Computed values

According to MACE-MPA-0 (machine-learned potential), rock-salt ThN (remark: without LO-TO splitting) has a highest-frequency Γ mode without LO–TO splitting of 277 cm-1.
At the LDA level, Sr2BiNbO6 (P4/mmm) (remark: doubtful: it includes the strain energy of another functional's geometry) shows an enthalpy of formation of -2.7 eV atom⁻¹.